Computed values

Within PET-OMat-S (machine-learned potential), a neutral vacancy on the Sr sublattice in LaN2Rh2Sr (P-4m2) (24-atom supercell, elemental reference states) is found to have a formation enthalpy of 3.52 eV. Within r²SCAN+rVV10, a neutral interstitial Li atom in cubic perovskite thallium manganese chloride (Pm-3m) (30-atom supercell, elemental reference states) is found to have a formation enthalpy of 0.27 eV. Within PBEsol, neutral interstitial Zr in Hf2RhZr (P4/mmm) (32-atom supercell, elemental reference states) is found to have a formation enthalpy of 3.83 eV. Within PBEsol, a neutral interstitial F atom in Ba2O6TiZr (Fm-3m) (30-atom supercell, elemental reference states) is found to have a formation enthalpy of 0.51 eV. A neutral Ir vacancy in Y2Ir3Ga (P63/mmc) (36-atom cell, from the pure elements) was studied in HSE06 (remark: doubtful: it includes the strain energy of another functional's geometry), where its formation enthalpy equals 2.44 eV. Within r²SCAN+rVV10, a neutral vacancy on the B sublattice in BFe2SiY (I4mm) (25-atom supercell, elemental reference states) (remark: doubtful: it includes the strain energy of another functional's geometry) is found to have a formation enthalpy of 2.15 eV. A neutral vacancy on the Ni sublattice (next to 4 Al, 4 Cu and 4 Ni) in Al2CuNi3 (Cmmm) (36-atom supercell, elemental reference states) was studied in PBEsol, where its formation enthalpy equals 1.52 eV. Within LDA, a neutral Pd-on-Al antisite (12-fold site) in Al5PdY (P4/mmm) (28-atom supercell, elemental reference states) (remark: doubtful: it includes the strain energy of another functional's geometry) is found to have a formation enthalpy of -1.32 eV. A neutral vacancy on the N sublattice (site 1 of 2) in C4CsKN4Ni (C2/c) (44-atom supercell, elemental reference states) was studied in SevenNet-l3i5+D3(BJ) (machine-learned potential), where its formation enthalpy equals 4.12 eV. A neutral Ti-on-Hf antisite in HfTiGe (P4/nmm) (24-atom cell, from the pure elements) was studied in r2SCAN, where its formation enthalpy equals 0.40 eV. Within PBEsol, a neutral Ge-on-As antisite (5-fold site) in As3GeIr4La2 (P-4m2) (30-atom supercell, elemental reference states) is found to have a formation enthalpy of -0.11 eV. A neutral Ga-on-Al antisite (site 2 of 5) in Al5As3GaSb3 (Cm) (24-atom supercell, elemental reference states) was studied in SCAN+rVV10 (remark: doubtful: it includes the strain energy of another functional's geometry), where its formation enthalpy equals 0.09 eV.